{"formula": "Fm-3m Au(110) on Ama2 Sr2GeSe4(100), fit 4", "xc": "r2SCAN+rVV10", "remark": "this method failed a lab check: work of separation", "work of separation [J/m²]": 0.829}